DFT results

compound  symmetry  method  main component Vzz of the EFG tensor at Cs [×10²¹ V/m²]  Cs quadrupolar asymmetry parameter ηQ  magnitude of e²qQ/h at the Cs site [MHz]  highest NQR transition frequency for Cs [MHz]  main component Vzz of the EFG tensor at Cu [×10²¹ V/m²]  Cu quadrupolar asymmetry parameter ηQ
CsCuCrTe2Se  P2_1/m, #11  r2SCAN+rVV10  -8.61  0.84  0.714  0.142  -3.30  0.57